Calculated properties

Within detailed balance with unit sticking on RPBE//rev-vdW-DF2, surface-bound SiH3Cl on (210)-oriented HfSi (silicon termination, axial lengths b < c < a) (remark: the same calculation in rev-vdW-DF2 missed its lab check on binding energies) is found to have a log10 k_des (s⁻¹) at 200 °C of 10.0, a log10 k_des (s⁻¹) at 300 °C of 11.2 and a log10 k_des (s⁻¹) at 400 °C of 12.0. Within CCSD(T)//ωB97X-D3(BJ), the gas-phase dissociation La(vinyl)Cl2 → La(vinyl)Cl + Cl (remark: not checked against measurements) is found to have a BDE at 0 K of 5.30 eV. an isolated pair of neutral Ru and Ba atoms (lowest electronic state found, spin-unrestricted) was studied in scalar-relativistic MP2 (remark: unlike r2SCAN's), where its Nα − Nβ at R = 0.7 Å equals 2, its Nα − Nβ at R = 0.9 Å equals 2 and its Nα − Nβ at R = 2.2 Å equals 0.00. Within DFT-r2SCAN, F_i diffusion in α-quartz GeO2 (P3121, trigonal) (path: the lowest for long-range travel along one line, charge -1) (remark: a rival form or path lies close; not checked against measurements) is found to have an Em(ΔV/V0 = -1.5%, hydrostatic strain) of 0.215 eV, an Em(ΔV/V0 = +1.5%, hydrostatic strain) of 0.294 eV, an activation energy for migration under -2% biaxial strain in the (001) plane of 0.161 eV, an activation energy for migration under +2% biaxial strain in the (001) plane of 0.384 eV, a minimum hopping barrier among orientations at ε = -1% under uniaxial stress σ ∥ [100] of 0.229 eV and a minimum hopping barrier among orientations at ε = +1% under uniaxial stress σ ∥ [100] of 0.276 eV. Adsorbed atomic O on the (0001) surface of Ru (P63/mmc, hexagonal) (unreconstructed stepped (01-19) slab, B-type steps (close-packed, triangular microfacet) alternating with A-type, terraces 10.5 Å wide on average, O adatom on an fcc site at the centre of the terrace, 3-fold coordinated by terrace Ru, 8.1 Å of step per adatom) was studied in DFT-PBEsol, where its height relative to the unrelaxed terrace equals 1.34 angstrom and its closest O-Ru contact equals 2.01 angstrom. Within transition-state theory on rev-vdW-DF2//r2SCAN+rVV10, tetrakis(dimethylamido)hafnium adsorbed on a full inhibitor layer of (dimethylamino)trimethylsilane (bound by SiMe3(NMe2) + H* → SiC3H9* + C2H7N; 2.7 per nm²), less one molecule per cell, on model native oxide of Mo: a-MoO3, 4.1 OH nm⁻² (slab cell with a surface area of 1.46 nm²) (remark: not checked against measurements; one patch of a glass that a learned potential made; with estimated vibrations) is found to have an activation energy for molecular desorption from the Arrhenius equation at 250 °C of 1.03 eV, a log10 of the molecular desorption rate constant in s⁻¹ at 150 °C of 7.6, a log10 of the molecular desorption rate constant in s⁻¹ at 250 °C of 10.0 and a log10 of the molecular desorption rate constant in s⁻¹ at 350 °C of 11.6. Within rev-vdW-DF2//r2SCAN+rVV10, the reaction [C4H7O]* + Ru(chd)(CO)3 → [C4H7O]Ru(chd)(CO)2* + CO (Ru(chd)(CO)3 = tricarbonyl(1,3-cyclohexadiene)ruthenium) at a full inhibitor layer of butanal (bound by butanal → C4H7O* + ½ H2; 5.6 per nm²) on bare TiN(100) (1.78 nm² cell) (remark: not checked against measurements; from a constrained structure, not a true saddle; its electronic state is in doubt) is found to have an activation energy Ea referenced to the adsorbed state of 5.08 eV. Within ωB97M-V/C-PCM//B3LYP-D4, the aqueous reaction H3PO4 + [B(OH)3(OSiH3)]⁻ → [P(O)(OH)2(OB(OH)3)]⁻ + SiH3(OH) (purely implicit solvation in pure water, undissociated molecules at 1 M) (remark: checked against only a few measurements) is found to have a free energy of reaction ΔGr (T = 25 °C) of -57.1 kJ mol⁻¹.